First-principles data

Formula	System	Functional	Remark	¹⁷O C_Q [MHz]
a-InGaZnO<sub>4</sub>	O atom (bonded to 2 In, 1 Ga and 1 Zn; 3.99 Å from the defect) at an O vacancy holding one H (charge +1; as H on metal; the missing O was bonded to 2 Ga and 1 Zn; nearest metals Zn at 2.2 Å, Ga at 2.2 Å, Ga at 2.4 Å, Zn at 2.8 Å and Ga at 3.2 Å)	HSE06 on r²SCAN geometries	such values missed their lab check; a learned potential made the glass	2.52